Relaxed structures from a DFT study of H2 adsorbed on Al/Ir-terminated IrAl(110) precovered with 8.8 Cl per nm²

They can include metastable forms and reference structures, such as a clean host or a free molecule. Learned potentials proposed many of the starting structures, and made any amorphous part.

A slab (Al32Cl9H2Ir32), relaxed in rev-vdW-DF2 with the first 32 atoms held:
75
Lattice="10.4141 0 0 -3.4714 9.8185 0 0 0 25" pbc="T T F"
Ir 0.868 1.227 6
Al 3.471 1.227 6
Ir 6.075 1.227 6
Al 8.678 1.227 6
Al 0 3.682 6
Ir 2.603 3.682 6
Al 5.207 3.682 6
Ir 7.81 3.682 6
Ir -0.868 6.136 6
Al 1.736 6.136 6
Ir 4.339 6.136 6
Al 6.943 6.136 6
Al -1.736 8.591 6
Ir 0.868 8.591 6
Al 3.471 8.591 6
Ir 6.075 8.591 6
Al 0 0 8.126
Ir 2.603 0 8.126
Al 5.207 0 8.126
Ir 7.81 0 8.126
Ir -0.868 2.455 8.126
Al 1.736 2.455 8.126
Ir 4.339 2.455 8.126
Al 6.943 2.455 8.126
Al -1.736 4.909 8.126
Ir 0.868 4.909 8.126
Al 3.471 4.909 8.126
Ir 6.075 4.909 8.126
Ir -2.603 7.364 8.126
Al 0 7.364 8.126
Ir 2.603 7.364 8.126
Al 5.207 7.364 8.126
Ir 0.872 1.237 10.206
Al 3.484 1.209 10.248
Al 8.696 1.22 10.233
Al 5.229 3.676 10.248
Ir 7.815 3.685 10.229
Ir -0.861 6.131 10.227
Ir 4.332 6.129 10.206
Al 6.933 6.133 10.228
Al -1.735 8.602 10.228
Ir 0.866 8.586 10.229
Al 3.484 8.577 10.233
Ir 6.088 8.582 10.187
Ir 6.084 1.221 10.251
Al 0.002 3.683 10.251
Ir 2.647 3.651 10.275
Al 1.735 6.135 10.251
Ir -0.74 2.336 12.244
Ir 6.174 4.855 12.233
Ir 2.758 7.283 12.244
Ir 7.677 7.459 12.187
Ir -0.784 9.744 12.234
Ir 4.343 9.816 12.221
Ir 4.426 2.393 12.296
Ir 0.83 4.936 12.27
Al 1.732 2.418 12.468
Al 3.505 4.925 12.468
Al 7.081 2.494 12.556
Al -1.716 4.921 12.606
Al -0.005 7.341 12.606
Al 1.745 9.675 12.557
Al 5.231 7.333 12.834
Al -3.434 9.806 12.837
Cl 3.184 3.271 14.219
Cl 5.715 1.482 14.321
Cl -1.723 6.741 14.336
Cl 8.622 3.063 14.39
Cl 1.722 8.033 14.391
Cl 1.678 0.315 14.513
Cl 5.468 5.677 14.511
Cl 5.178 9.227 14.546
Cl 0.818 4.944 14.667
H 7.256 7.825 16.907
H 6.782 7.995 17.464

A slab (Al32Cl9H2Ir32), relaxed in rev-vdW-DF2 with the first 32 atoms held:
75
Lattice="10.4141 0 0 -3.4714 9.8185 0 0 0 25" pbc="T T F"
Ir 0.868 1.227 6
Al 3.471 1.227 6
Ir 6.075 1.227 6
Al 8.678 1.227 6
Al 0 3.682 6
Ir 2.603 3.682 6
Al 5.207 3.682 6
Ir 7.81 3.682 6
Ir -0.868 6.136 6
Al 1.736 6.136 6
Ir 4.339 6.136 6
Al 6.943 6.136 6
Al -1.736 8.591 6
Ir 0.868 8.591 6
Al 3.471 8.591 6
Ir 6.075 8.591 6
Al 0 0 8.126
Ir 2.603 0 8.126
Al 5.207 0 8.126
Ir 7.81 0 8.126
Ir -0.868 2.455 8.126
Al 1.736 2.455 8.126
Ir 4.339 2.455 8.126
Al 6.943 2.455 8.126
Al -1.736 4.909 8.126
Ir 0.868 4.909 8.126
Al 3.471 4.909 8.126
Ir 6.075 4.909 8.126
Ir -2.603 7.364 8.126
Al 0 7.364 8.126
Ir 2.603 7.364 8.126
Al 5.207 7.364 8.126
Ir 0.868 1.234 10.229
Al 3.47 1.218 10.227
Ir 6.061 1.236 10.187
Al 8.664 1.242 10.233
Ir 2.596 3.687 10.227
Al 5.217 3.686 10.228
Ir 7.818 3.69 10.205
Ir 4.335 6.133 10.228
Al 6.921 6.143 10.248
Al -1.749 8.61 10.248
Ir 0.864 8.581 10.207
Al 3.454 8.598 10.233
Al 0 3.684 10.252
Al 1.734 6.135 10.251
Ir -0.911 6.168 10.275
Ir 6.066 8.598 10.252
Ir 7.804 0.005 12.222
Ir 2.519 0.076 12.232
Ir 4.474 2.362 12.187
Ir 9.387 2.536 12.245
Ir 5.976 4.964 12.234
Ir 2.476 7.48 12.243
Ir 0.906 4.882 12.271
Ir 7.723 7.426 12.296
Al 8.643 4.894 12.467
Al 0.003 7.4 12.47
Al -0.01 0.144 12.553
Al 1.741 2.477 12.612
Al 3.451 4.896 12.606
Al 5.068 7.325 12.556
Al 5.169 0.012 12.816
Al 6.917 2.486 12.857
Cl -1.45 6.547 14.22
Cl 3.459 3.075 14.337
Cl 6.435 8.341 14.319
Cl 0.02 1.788 14.388
Cl 3.528 6.759 14.392
Cl 6.673 4.155 14.514
Cl 0.068 9.498 14.505
Cl 6.983 0.616 14.551
Cl 0.919 4.877 14.669
H -1.146 3.764 16.742
H 8.756 3.616 17.271

A slab (Al32Cl9H2Ir32), relaxed in rev-vdW-DF2 with the first 32 atoms held:
75
Lattice="10.4141 0 0 -3.4714 9.8185 0 0 0 25" pbc="T T F"
Ir 0.868 1.227 6
Al 3.471 1.227 6
Ir 6.075 1.227 6
Al 8.678 1.227 6
Al 0 3.682 6
Ir 2.603 3.682 6
Al 5.207 3.682 6
Ir 7.81 3.682 6
Ir -0.868 6.136 6
Al 1.736 6.136 6
Ir 4.339 6.136 6
Al 6.943 6.136 6
Al -1.736 8.591 6
Ir 0.868 8.591 6
Al 3.471 8.591 6
Ir 6.075 8.591 6
Al 0 0 8.126
Ir 2.603 0 8.126
Al 5.207 0 8.126
Ir 7.81 0 8.126
Ir -0.868 2.455 8.126
Al 1.736 2.455 8.126
Ir 4.339 2.455 8.126
Al 6.943 2.455 8.126
Al -1.736 4.909 8.126
Ir 0.868 4.909 8.126
Al 3.471 4.909 8.126
Ir 6.075 4.909 8.126
Ir -2.603 7.364 8.126
Al 0 7.364 8.126
Ir 2.603 7.364 8.126
Al 5.207 7.364 8.126
Ir 0.872 1.237 10.206
Al 3.485 1.209 10.248
Al 8.697 1.22 10.233
Al 5.229 3.676 10.248
Ir 7.815 3.685 10.229
Ir -0.86 6.131 10.227
Ir 4.332 6.129 10.206
Al 6.933 6.132 10.228
Al -1.735 8.602 10.228
Ir 0.867 8.586 10.229
Al 3.485 8.577 10.233
Ir 6.088 8.582 10.187
Ir 6.084 1.221 10.251
Al 0.002 3.683 10.251
Ir 2.647 3.651 10.275
Al 1.735 6.135 10.251
Ir -0.74 2.335 12.244
Ir 6.173 4.855 12.233
Ir 2.759 7.283 12.244
Ir 7.677 7.459 12.187
Ir -0.784 9.744 12.233
Ir 4.344 9.816 12.221
Ir 4.427 2.393 12.296
Ir 0.83 4.936 12.27
Al 1.733 2.418 12.467
Al 3.505 4.925 12.468
Al 7.081 2.494 12.556
Al -1.716 4.921 12.606
Al -0.005 7.341 12.606
Al 1.745 9.675 12.557
Al 5.232 7.333 12.834
Al -3.434 9.806 12.838
Cl 3.185 3.271 14.219
Cl 5.715 1.482 14.321
Cl -1.722 6.741 14.335
Cl 8.622 3.064 14.39
Cl 1.723 8.032 14.391
Cl 1.679 0.315 14.513
Cl 5.468 5.678 14.511
Cl 5.18 9.229 14.546
Cl 0.819 4.944 14.667
H 7.302 7.874 16.909
H 6.813 7.996 17.465

A slab (Al32Cl9H2Ir32), relaxed in rev-vdW-DF2 with the first 32 atoms held:
75
Lattice="10.4141 0 0 -3.4714 9.8185 0 0 0 25" pbc="T T F"
Ir 0.868 1.227 6
Al 3.471 1.227 6
Ir 6.075 1.227 6
Al 8.678 1.227 6
Al 0 3.682 6
Ir 2.603 3.682 6
Al 5.207 3.682 6
Ir 7.81 3.682 6
Ir -0.868 6.136 6
Al 1.736 6.136 6
Ir 4.339 6.136 6
Al 6.943 6.136 6
Al -1.736 8.591 6
Ir 0.868 8.591 6
Al 3.471 8.591 6
Ir 6.075 8.591 6
Al 0 0 8.126
Ir 2.603 0 8.126
Al 5.207 0 8.126
Ir 7.81 0 8.126
Ir -0.868 2.455 8.126
Al 1.736 2.455 8.126
Ir 4.339 2.455 8.126
Al 6.943 2.455 8.126
Al -1.736 4.909 8.126
Ir 0.868 4.909 8.126
Al 3.471 4.909 8.126
Ir 6.075 4.909 8.126
Ir -2.603 7.364 8.126
Al 0 7.364 8.126
Ir 2.603 7.364 8.126
Al 5.207 7.364 8.126
Ir 0.869 1.212 10.237
Ir 6.066 1.223 10.245
Al 8.675 1.233 10.244
Al -0.005 3.688 10.244
Ir 2.585 3.68 10.186
Al 5.182 3.695 10.248
Ir 7.798 3.682 10.206
Ir -0.855 6.137 10.206
Al 1.761 6.124 10.248
Ir 4.358 6.138 10.186
Al 6.948 6.131 10.244
Al -1.733 8.585 10.244
Ir 0.877 8.596 10.245
Ir 6.074 8.607 10.238
Al 3.465 1.232 10.251
Al 3.477 8.587 10.252
Ir 4.178 2.574 12.23
Ir 9.399 2.574 12.219
Ir 0.966 4.845 12.242
Ir 5.976 4.973 12.241
Ir -2.457 7.243 12.22
Ir 2.764 7.244 12.232
Ir 7.818 0.008 12.27
Ir -0.874 9.81 12.27
Al 0 0 12.549
Al 6.889 2.478 12.521
Al 0.055 7.341 12.52
Al 5.208 -0.001 12.58
Al 1.689 2.43 12.556
Al 5.254 7.389 12.556
Al -1.735 4.909 12.898
Al 3.472 4.909 13.108
Cl 5.305 1.791 14.262
Cl 0.123 1.879 14.303
Cl 6.819 7.936 14.305
Cl 1.636 8.023 14.267
Cl 6.999 4.549 14.487
Cl -0.055 5.263 14.491
Cl 7.826 0.016 14.651
Cl -0.883 9.805 14.65
Cl 3.473 4.906 15.264
H 5.551 3.169 17.258
H 6.102 2.726 17.514
